DFT results

InTaSe2 (P-6m2)
functional: r2SCAN meta-GGA
NN Ta–Se separation: 2.59 Å
shortest In–In bond length: 3.43 Å

AgCu5Br12 (P-1)
functional: r2SCAN+U+rVV10
NN Cu–Br separation: 2.42 Å
NN Ag–Br separation: 2.58 Å

LaRhIrGa2 (I-4m2)
functional: r2SCAN meta-GGA
NN Ir–Ga separation: 2.47 Å
NN Rh–Ga separation: 2.47 Å
NN La–Ga separation: 3.32 Å

Ca2Cu3GaAl4 (P-4m2)
functional: r2SCAN meta-GGA
NN Cu–Al separation: 2.43 Å
NN Ga–Al separation: 2.55 Å
NN Ca–Al separation: 3.17 Å

Ni5Ir2GaSi2 (P4/mbm)
functional: r2SCAN meta-GGA
NN Ni–Si separation: 2.31 Å
NN Ir–Si separation: 2.35 Å
NN Ni–Ga separation: 2.51 Å

Tl3Ho2BiTe6 (C2/m)
functional: r2SCAN+rVV10
NN Ho–Te separation: 3.07 Å
NN Bi–Te separation: 3.13 Å
NN Tl–Te separation: 3.38 Å

WCrIr6 (P-6m2)
functional: r2SCAN meta-GGA
NN Cr–Ir separation: 2.69 Å
shortest Ir–Ir bond length: 2.69 Å
NN W–Ir separation: 2.70 Å

Nb6MnRh (Pm-3)
functional: r2SCAN meta-GGA
shortest Nb–Nb bond length: 2.57 Å
NN Nb–Mn separation: 2.88 Å
NN Nb–Rh separation: 2.88 Å

BaAg3Zn (P63/mmc)
functional: r2SCAN meta-GGA
NN Ag–Zn separation: 2.69 Å
NN Ba–Ag separation: 3.38 Å

CuMg2V2O8 (P2_1/c)
functional: r2SCAN meta-GGA
NN V–O separation: 1.66 Å
NN Cu–O separation: 1.92 Å
NN Mg–O separation: 2.03 Å

RbUTiTe5 (Pmma)
functional: r2SCAN+rVV10
NN Ti–Te separation: 2.77 Å
shortest Te–Te bond length: 3.06 Å
NN U–Te separation: 3.08 Å
NN Rb–Te separation: 3.86 Å

LaAu3Sn (Cmcm)
functional: r2SCAN meta-GGA
shortest Au–Au bond length: 2.72 Å
NN Au–Sn separation: 2.77 Å
NN La–Au separation: 3.24 Å

RbVBr3 (P6_3cm)
functional: r2SCAN+U+rVV10
NN V–Br separation: 2.63 Å
NN Rb–Br separation: 3.58 Å

Ba4Pt2In3 (C2/m)
functional: r2SCAN meta-GGA
NN Pt–In separation: 2.80 Å
NN Ba–Pt separation: 3.23 Å

Na(NH3)I (P21/m)
functional: r2SCAN+rVV10
NN N–H separation: 1.02 Å
NN Na–N separation: 2.39 Å
NN H–I separation: 2.91 Å

C2H6S2 (P2_1/c)
functional: r2SCAN+rVV10
NN C–H separation: 1.09 Å
NN C–S separation: 1.81 Å